UIr2Ge2 in I4/mmm, #139 ((001) in-plane biaxial strain of +1%) was studied in DFT (PBEsol) (remark: not the ground state), where its volume per atom equals 17.3 Å³/atom.
Within DFT (PBEsol), ordered HfGa0.5Al1.5 in R-3m, #166 is found to have a volume per atom of 16.7 Å³/atom.